Computed values

InAl3P3As in P3m1 | r²SCAN | E_f -0.6 eV/atom
HfPd7 in Fm-3m, at 3 GPa | r²SCAN | isotropic Poisson ratio (VRH) 0.351 | polycrystalline P-wave velocity 4.844 km s⁻¹ | transverse sound velocity v_t of the polycrystalline aggregate 2.324 km s⁻¹ | θ_D^el 314.3 K
Ca3PSb in Pmmn, #59 | PET-OMAD-S (machine-learned potential) (remark: without LO-TO splitting) | highest Γ-point phonon frequency 270 cm⁻¹
Ti2P (titanium phosphide) in Pnma, #62 | rev-vdW-DF2 | calculated band gap 0.0 eV
CdHg2S2Se in R3m, #160 | vdW-DF-cx | E_f -0.4 eV/atom
NiOF3 in C2/m, #12 | PBEsol+DMFT | largest paramagnetic-state d-shell local moment at long times 1.864 μB | max. instantaneous d moment 1.898 μB
Ca6Bi2O (calcium bismuth oxide) in Fm-3m, #225 | HSE06 | E_f -1.1 eV/atom
YCuSi (yttrium copper silicide) in P63/mmc, #194 | HSE06 | N(E) within ~0.2 eV of E_F 0.231 states/eV per atom | isotropic shear modulus μ (Hill approximation) 68.09 GPa | modulus of elasticity (Hill average) 165.6 GPa | c11 216.8 GPa | c12 52.43 GPa | c13 58.95 GPa
Li2HgGeS2Se2 in Fmm2, -2% biaxial strain in the (001) plane | HSE06 | atomic volume 23 Å3/atom
Rb2NaMnH6 in P-3m1 | r²SCAN | maximum spin magnetic moment on a single atom 1.637 μB
W-Co-Pt-Ni compound W6CoPtNi4 in Amm2, #38, in the unit cell of Fe6CoPtNi4 | HSE06 | N(E) within ~0.4 eV of E_F 0.439 states/eV per atom
Y-Zr-Ti-Ni compound YZrTiNi9 in R3m, #160, +1% isotropic strain within the (0001) plane | r²SCAN | lattice parameter a 4.848 Å | c-axis lattice parameter 23.28 Å | crystallographic density D_x 7.949 g/cm3 | average nearest-neighbour interatomic distance 2.469 Å | shortest Ti–neighbor distance in the first coordination shell 2.721 Å | d_max from Ti to its first coordination shell 3.205 Å
Bi3Se4 (bismuth selenide) in R-3m, #166, at a pressure of 1.5 GPa | r2SCAN+D3(BJ) | lattice parameter a 4.304 Å | c-axis lattice parameter 36.57 Å | crystallographic density D_x 8.007 g/cm3 | average nearest-neighbour interatomic distance 2.891 Å | shortest Se–neighbor distance in the first coordination shell 2.842 Å | d_max from Se to its first coordination shell 3.132 Å; vs observed: Bi3Se4 (rhombohedral, related to tetradymite, R-3m) at ambient pressure: a = 4.23, c = 40.5 Å (hexagonal axes, electron diffraction)
InSH in P-6m2, #187 | PBEsol | E_f 0.1 eV/atom
BaSeP2O8 in C2/m, #12, -3% isotropic strain within the (001) plane | r²SCAN | calculated band gap 3.1 eV
bcc Li | WC | N(E) within ~0.2 eV of E_F 0.482 states/eV per atom | mean Fermi speed 8.416 10⁵ m/s | isotropic shear modulus μ (Hill approximation) 4.30 GPa | modulus of elasticity (Hill average) 11.65 GPa | c11 14.43 GPa | c12 12.87 GPa; vs observed: shear modulus 4.2 GPa (β (bcc, A2)), Young's modulus 11.7 GPa (bcc), C11 13.5 GPa (bcc, 298 K), C12 11.4 GPa (single crystal, 298 K, adiabatic)
MnSb4 (manganese antimonide) in Fmmm, #69 | PBEsol | crystallographic density D_x 6.933 g/cm3 | average nearest-neighbour interatomic distance 2.749 Å | lattice parameter a 6.305 Å | b-axis length 6.393 Å | c-axis lattice parameter 12.88 Å | ⟨d_NN⟩ (Sb site, 8-fold coordination) 3.080 Å
SrPbW2Se8 (strontium lead tungsten selenide) in I-4, #82 | GW (G₀W₀@r2SCAN) | calculated band gap 1.4 eV
PdTaF6 (palladium tantalum fluoride) in Fm-3m, #225 | LDA | atomic volume 18 Å3/atom
scheelite SrWO4 in I41/a, #88, [001], [100] shear strain component = +3% | HSE06 | calculated band gap 5.9 eV
Fe-Ga compound Fe5Ga in P-3m1, #164 | PET-OMat-S (machine-learned potential) | lowest zone-centre optic mode frequency (negative when imaginary) 141.3 cm⁻¹
Cd-Ag compound Cd4Ag5 in I4/mmm, #139 | r²SCAN | atomic volume 19 Å3/atom
Lu2PBi in P4/nmm, #129 | HSE06 | N(E) within ~0.2 eV of E_F 0.095 states/eV per atom
Cu6S5Se in R3m | r²SCAN | N(E) within ~0.4 eV of E_F 0.775 states/eV per atom